{"formula": "rutile TiO₂ supercell (8 formula units) with 2 Sc substituting for Ti and 2 Cl for O", "case": "lowest arrangement found, stress-free, space group Imma, the ideal rutile cell's axes a ≤ b, single domain at 0 K and fixed strain", "xc": "r2SCAN+rVV10 with PBEsol's Born charges and ε∞", "remark": "this method missed its lab check; functionals disagree over twofold along one direction; undoped rutile TiO2 comes out much too soft", "average static dielectric constant": 111, "static dielectric constant along a": 143, "total (electronic + ionic) dielectric constant along b": 143, "static dielectric tensor component εcc": 47.4}
{"formula": "tetragonal (P42/nmc) ZrO2 with Nd on 6.25% of the cation sites and compensating vacancies on 1.56% of the O sites", "case": "clamped to the polar phase's (111) plane at 0% biaxial strain, in its own lowest orientation, one quasi-random Zr30Nd2O63 cell", "xc": "r2SCAN", "remark": "the same calculation in r2SCAN+rVV10 missed its lab check; the tetragonal cell is distorted, and is tetragonal only on average", "mean static k value at fixed strain": 43.4, "zero-frequency out-of-plane permittivity, strain-clamped, with the fourfold axis roughly 55° from the film normal": 44.3, "minimum principal static dielectric constant (clamped, constant strain)": 23.0, "intermediate principal static dielectric constant at constant strain": 45.6, "largest principal low-frequency dielectric constant, clamped (fixed strain)": 61.7}
{"formula": "vacancy-compensated Ca-doped Pca2₁ Hf₀.₅Zr₀.₅O₂, Ca on 6.25% of cation sites and vacancies on 3.12% of O sites", "case": "stress-free, one quasi-random Hf15Zr15Ca2O62 cell", "xc": "r2SCAN+rVV10", "mean static k value at fixed strain": 22.8, "clamped static relative permittivity along a (long axis)": 19.9, "static dielectric tensor component ε22 at constant strain": 23.3, "low-frequency dielectric constant along [001], the polar axis, at constant strain": 25.2}
{"formula": "perovskite SrTiO3", "case": "(111) film clamped to the lattice of SrRuO3, space group R3c, pseudocubic axes a ≤ b ≤ c, single domain at 0 K and fixed strain", "xc": "PBEsol", "remark": "the same calculation in r2SCAN+rVV10 missed its lab check; functionals disagree over twofold along one direction; functionals disagree on whether it's polar; the cell is polar, so this may be a frozen ferroelectric's response; omits the quantum motion that keeps real SrTiO3 non-polar", "average static dielectric constant": 260, "out-of-plane static κ": 146, "static dielectric constant along a": 255, "total (electronic + ionic) dielectric constant along b": 255, "static dielectric tensor component εcc": 272}
{"formula": "vacancy-compensated Ca-doped Pca2₁ HfO₂, Ca on 3.12% of cation sites and vacancies on 1.56% of O sites", "case": "(111) film at -3% biaxial strain, one quasi-random Hf31CaO63 cell", "xc": "r2SCAN", "remark": "not checked against measurements", "mean static k value at fixed strain": 20.7, "static relative permittivity εr along the film normal at constant strain": 23.2, "ε∞ (mean)": 4.67, "clamped static relative permittivity along a (long axis)": 18.0, "static dielectric tensor component ε22 at constant strain": 21.3, "low-frequency dielectric constant along [001], the polar axis, at constant strain": 22.7}
{"formula": "tetragonal (P42/nmc) Hf0.5Zr0.5O2 with Ce on 18.8% of the cation sites", "case": "stress-free, one quasi-random Hf13Zr13Ce6O64 cell", "xc": "LDA", "remark": "the same calculation in r2SCAN+rVV10 missed its lab check; the tetragonal cell is distorted, and is tetragonal only on average", "mean static k value at fixed strain": 33.2, "minimum principal static dielectric constant (clamped, constant strain)": 26.9, "intermediate principal static dielectric constant at constant strain": 32.1, "largest principal low-frequency dielectric constant, clamped (fixed strain)": 40.5}
{"formula": "tetragonal Hf₀.₅Zr₀.₅O₂ in P42/nmc with La at 3.12% and Gd at 3.12% of the cation sites and O vacancies at 1.56% of the O sites for charge neutrality", "case": "stress-free, one quasi-random Hf15Zr15LaGdO63 cell", "xc": "HSE06", "remark": "the same calculation in r2SCAN+rVV10 missed its lab check; the tetragonal cell is distorted, and is tetragonal only on average; the cell is held, and may deform if free; linear only in small fields", "mean static k value at fixed strain": 37.2, "minimum principal static dielectric constant (clamped, constant strain)": 21.1, "intermediate principal static dielectric constant at constant strain": 38.7, "largest principal low-frequency dielectric constant, clamped (fixed strain)": 51.9}
{"formula": "vacancy-compensated Mg-doped Pca2₁ Hf₀.₅Zr₀.₅O₂, Mg on 6.25% of cation sites and vacancies on 3.12% of O sites", "case": "(111) film at +2% biaxial strain, one quasi-random Hf15Zr15Mg2O62 cell", "xc": "PBEsol", "remark": "not checked against measurements", "mean static k value at fixed strain": 27.5, "static relative permittivity εr along the film normal at constant strain": 27.2, "ε∞ (mean)": 5.16, "clamped static relative permittivity along a (long axis)": 23.0, "static dielectric tensor component ε22 at constant strain": 29.0, "low-frequency dielectric constant along [001], the polar axis, at constant strain": 30.6}
{"formula": "polar o-Hf₀.₅Zr₀.₅O₂ with 6.25% of the cations replaced by Ge", "case": "(111) film at +1% biaxial strain, one quasi-random Hf15Zr15Ge2O64 cell", "xc": "r2SCAN", "remark": "not checked against measurements", "mean static k value at fixed strain": 26.8, "static relative permittivity εr along the film normal at constant strain": 26.9, "ε∞ (mean)": 4.81, "clamped static relative permittivity along a (long axis)": 20.1, "static dielectric tensor component ε22 at constant strain": 30.1, "low-frequency dielectric constant along [001], the polar axis, at constant strain": 30.2}
{"formula": "anatase TiO2 with 2 Sc for Ti and 1 O vacancy in 12 formula units", "case": "lowest arrangement found, stress-free, space group P1, the ideal anatase cell's axes a ≤ b, single domain at 0 K and fixed strain", "xc": "LDA", "remark": "the same calculation in r2SCAN+rVV10 missed its lab check; the cell is polar, so this may be a frozen ferroelectric's response", "average static dielectric constant": 32.7, "static dielectric constant along a": 35.4, "total (electronic + ionic) dielectric constant along b": 41.9, "static dielectric tensor component εcc": 20.9}
{"formula": "HfO₂ in the tetragonal P42/nmc structure with In replacing 6.25% of the cations, charge-balanced by vacancies on 1.56% of the O sites", "case": "clamped to the polar phase's (111) plane at -2% biaxial strain, in its own lowest orientation, one quasi-random Hf30In2O63 cell", "xc": "LDA", "remark": "the same calculation in r2SCAN+rVV10 missed its lab check; the tetragonal cell is distorted, and is tetragonal only on average", "mean static k value at fixed strain": 21.6, "zero-frequency out-of-plane permittivity, strain-clamped, with the fourfold axis roughly 55° from the film normal": 18.4, "minimum principal static dielectric constant (clamped, constant strain)": 16.7, "intermediate principal static dielectric constant at constant strain": 20.1, "largest principal low-frequency dielectric constant, clamped (fixed strain)": 28.2}
{"formula": "HfO₂ in the tetragonal P42/nmc structure with Al replacing 12.5% of the cations, charge-balanced by vacancies on 3.12% of the O sites", "case": "clamped to the polar phase's (001) plane at 0% biaxial strain, in its own lowest orientation, one quasi-random Hf28Al4O62 cell", "xc": "PBEsol", "remark": "the same calculation in r2SCAN+rVV10 missed its lab check; the tetragonal cell is distorted, and is tetragonal only on average; functionals disagree widely", "mean static k value at fixed strain": 25.6, "out-of-plane static permittivity at fixed strain, fourfold axis in plane": 26.5, "minimum principal static dielectric constant (clamped, constant strain)": 19.5, "intermediate principal static dielectric constant at constant strain": 26.1, "largest principal low-frequency dielectric constant, clamped (fixed strain)": 31.3}
{"formula": "monoclinic (P21/c) HfO2 with Y on 12.5% of the cation sites and compensating vacancies on 3.12% of the O sites, with the dopants filling adjacent cation planes in turn, normal to the polar phase's c axis", "case": "stress-free, Hf28Y4O62 cell", "xc": "PBEsol", "mean static k value at fixed strain": 20.3, "minimum principal static dielectric constant (clamped, constant strain)": 17.4, "intermediate principal static dielectric constant at constant strain": 19.4, "largest principal low-frequency dielectric constant, clamped (fixed strain)": 24.1}
{"formula": "polar orthorhombic (Pca21) Hf0.5Zr0.5O2 with N on 1.56% of the anion sites and F on 1.56% of the anion sites", "case": "stress-free, one quasi-random Hf16Zr16O62NF cell", "xc": "r2SCAN", "mean static k value at fixed strain": 23.4, "clamped static relative permittivity along a (long axis)": 20.4, "static dielectric tensor component ε22 at constant strain": 25.0, "low-frequency dielectric constant along [001], the polar axis, at constant strain": 24.6}
{"formula": "monoclinic P21/c ZrO₂ co-doped with Ga (6.25%) and Ta (6.25%) on the cation sublattice", "case": "stress-free, one quasi-random Zr28Ga2Ta2O64 cell", "xc": "r2SCAN", "mean static k value at fixed strain": 20.5, "minimum principal static dielectric constant (clamped, constant strain)": 17.0, "intermediate principal static dielectric constant at constant strain": 21.5, "largest principal low-frequency dielectric constant, clamped (fixed strain)": 23.2}
{"formula": "perovskite SrHfO₃ with 2 La substituting for Sr and 1 Sr vacancy per 8 formula units", "case": "lowest arrangement found, stress-free, space group Pm, pseudocubic axes a ≤ b ≤ c, single domain at 0 K and fixed strain", "xc": "r2SCAN+rVV10 with PBEsol's Born charges and ε∞", "remark": "this method missed its lab check", "average static dielectric constant": 26.8, "static dielectric constant along a": 27.3, "total (electronic + ionic) dielectric constant along b": 28.8, "static dielectric tensor component εcc": 24.3}
{"formula": "Al- and Ta-codoped o-ZrO₂ (Pca2₁), Al at 6.25% and Ta at 6.25% of the cation sublattice", "case": "stress-free, one quasi-random Zr28Al2Ta2O64 cell", "xc": "r2SCAN+rVV10", "mean static k value at fixed strain": 26.0, "clamped static relative permittivity along a (long axis)": 20.7, "static dielectric tensor component ε22 at constant strain": 27.8, "low-frequency dielectric constant along [001], the polar axis, at constant strain": 29.4}
{"formula": "Hf₀.₅Zr₀.₅O₂ in the polar orthorhombic Pca2_1 structure with Sc replacing 6.25% of the cations and O vacancies on 1.56% (compensating) and 3.12% (uncompensated) of the O sites", "case": "stress-free, one quasi-random Hf15Zr15Sc2O61 cell", "xc": "LDA", "remark": "not checked against measurements", "mean static k value at fixed strain": 23.2, "ε∞ (mean)": 5.81, "clamped static relative permittivity along a (long axis)": 20.2, "static dielectric tensor component ε22 at constant strain": 24.5, "low-frequency dielectric constant along [001], the polar axis, at constant strain": 24.7}
{"formula": "monoclinic P21/c HfO₂ with 6.25% cation-site Y doping and 1.56% of O sites vacant for charge compensation", "case": "clamped to the polar phase's (111) plane at +1% biaxial strain, in its own lowest orientation, one quasi-random Hf30Y2O63 cell", "xc": "r2SCAN", "remark": "not checked against measurements", "mean static k value at fixed strain": 18.4, "clamped static out-of-plane κ for a long axis about 55° and a 2-fold axis about 55° to the film normal, the normal lying in the obtuse angle": 19.6, "ε∞ (mean)": 4.64, "minimum principal static dielectric constant (clamped, constant strain)": 15.9, "intermediate principal static dielectric constant at constant strain": 19.2, "largest principal low-frequency dielectric constant, clamped (fixed strain)": 20.2}
{"formula": "ZrO₂ in the tetragonal P42/nmc phase", "case": "clamped to the polar phase's (011) plane at +3% biaxial strain, in its own lowest orientation", "xc": "LDA", "remark": "the same calculation in r2SCAN+rVV10 missed its lab check; the tetragonal cell is distorted, and is tetragonal only on average; linear only in small fields", "mean static k value at fixed strain": 32.2, "out-of-plane static permittivity at fixed strain, fourfold axis in plane": 33.0, "minimum principal static dielectric constant (clamped, constant strain)": 19.4, "intermediate principal static dielectric constant at constant strain": 33.0, "largest principal low-frequency dielectric constant, clamped (fixed strain)": 44.1}
{"formula": "Al/Ta co-substituted anatase TiO₂ with 2 Al and 2 Ta on the Ti sublattice per 8 f.u.", "case": "lowest arrangement found, stress-free, space group C222, the ideal anatase cell's axes a ≤ b, single domain at 0 K and fixed strain", "xc": "r2SCAN+rVV10 with PBEsol's Born charges and ε∞", "remark": "this method missed its lab check", "average static dielectric constant": 26.8, "static dielectric constant along a": 30.5, "total (electronic + ionic) dielectric constant along b": 30.5, "static dielectric tensor component εcc": 19.3}
{"formula": "ZrO₂ in the tetragonal P42/nmc structure with Ca replacing 3.12% of the cations, charge-balanced by vacancies on 1.56% of the O sites", "case": "clamped to the polar phase's (111) plane at 0% biaxial strain, in its own lowest orientation, one quasi-random Zr31CaO63 cell", "xc": "r2SCAN+rVV10", "remark": "this method missed its lab check", "mean static k value at fixed strain": 46.9, "zero-frequency out-of-plane permittivity, strain-clamped, with the fourfold axis roughly 55° from the film normal": 45.6, "minimum principal static dielectric constant (clamped, constant strain)": 19.7, "intermediate principal static dielectric constant at constant strain": 59.8, "largest principal low-frequency dielectric constant, clamped (fixed strain)": 61.1}
{"formula": "perovskite-phase SrTiO₃ with Hf occupying 2 of the Ti sites in 8 formula units", "case": "one quasi-random cell, stress-free, space group Cc, pseudocubic axes a ≤ b ≤ c, single domain at 0 K and fixed strain", "xc": "PBEsol", "remark": "the same calculation in r2SCAN+rVV10 missed its lab check; a very soft mode makes the permittivity uncertain along one axis; functionals give different space groups; the cell is polar, so this may be a frozen ferroelectric's response; omits the quantum motion that keeps real SrTiO3 non-polar", "average static dielectric constant": 148, "static dielectric constant along a": 196, "total (electronic + ionic) dielectric constant along b": 196, "static dielectric tensor component εcc": 49.8}
{"formula": "monoclinic (P21/c) Hf0.75Zr0.25O2 with uncompensated vacancies on 4.69% of the O sites", "case": "stress-free, one quasi-random Hf24Zr8O61 cell", "xc": "HSE06", "remark": "not checked against measurements", "mean static k value at fixed strain": 17.7, "ε∞ (mean)": 4.89, "minimum principal static dielectric constant (clamped, constant strain)": 14.8, "intermediate principal static dielectric constant at constant strain": 18.1, "largest principal low-frequency dielectric constant, clamped (fixed strain)": 20.1}